DFT results

We ran transition-state theory on rev-vdW-DF2//r²SCAN+rVV10 on tricarbonyl(trimethylenemethane)ruthenium adsorbed on a full inhibitor layer of 2,2,6,6-tetramethyl-3,5-heptanedione (enol) (bound by Hthd → C11H19O2* + ½ H2; 1.3 per nm²), less one molecule per cell, on clean Cu(111) (surface cell area 1.48 nm²) (remark: not checked against measurements; the inhibitors move aside, over an unknown barrier; with estimated vibrations) and found that its log10 of the rate coefficient for molecular desorption in s⁻¹ at 150 °C is 9.9, its log10 of the rate coefficient for molecular desorption in s⁻¹ at 250 °C is 11.5 and its log10 of the rate coefficient for molecular desorption in s⁻¹ at 350 °C is 12.5. When H2 adsorbed on amorphous Ta2O5 carrying chemisorbed O-MoH(C5H5)2* (from MoCp2H2 + O-H*, H2 eliminated), 4.7 OH per nm² (surface cell area 1.27 nm²) is calculated with transition-state theory on optB88-vdW//r²SCAN+rVV10 (remark: not checked against measurements; one patch of a glass that a learned potential made; the precursor's own reaction is doubtful; the slab has a lower form), the log10 of the rate coefficient for molecular desorption in s⁻¹ at 150 °C is 12.9, the log10 of the rate coefficient for molecular desorption in s⁻¹ at 250 °C is 12.9, the log10 of the rate coefficient for molecular desorption in s⁻¹ at 350 °C is 12.9 and the log10 of the rate coefficient for molecular desorption in s⁻¹ at 450 °C is 12.8. When tricarbonyl(trimethylenemethane)ruthenium adsorbed on a full inhibitor layer of 1,3-diisopropylimidazol-2-ylidene (bound by IiPr + H* → C9H17N2*; 0.7 per nm²) on methylated amorphous SiO2 with 2.8 × 10¹⁴ Si-CH3/cm² and 1.4 × 10¹⁴ OH/cm² (SiOCH model) (surface cell area 1.45 nm²) is calculated with transition-state theory on optB88-vdW//r²SCAN+rVV10 (remark: not checked against measurements; one patch of a glass that a learned potential made; the slab may have a lower form; with estimated vibrations), the log10 of the rate coefficient for molecular desorption in s⁻¹ at 150 °C is 9.8, the log10 of the rate coefficient for molecular desorption in s⁻¹ at 250 °C is 11.3 and the log10 of the rate coefficient for molecular desorption in s⁻¹ at 350 °C is 12.3. We ran transition-state theory on HSE06-D3(BJ)//r²SCAN+rVV10 on HfI4 adsorbed on a full inhibitor layer of (dimethylamino)trimethylsilane (bound by SiMe3(NMe2) + H* → SiC3H9* + C2H7N; 2.5 per nm²), less one molecule per cell, on amorphous HfO2 film surface with an areal OH density of 6.7/nm² (surface cell area 1.19 nm²) (remark: not checked against measurements; it binds more strongly between the inhibitors; one patch of a glass that a learned potential made; with estimated vibrations) and found that its log10 of the rate coefficient for molecular desorption in s⁻¹ at 150 °C is -5.5, its log10 of the rate coefficient for molecular desorption in s⁻¹ at 250 °C is -0.9 and its log10 of the rate coefficient for molecular desorption in s⁻¹ at 350 °C is 2.2.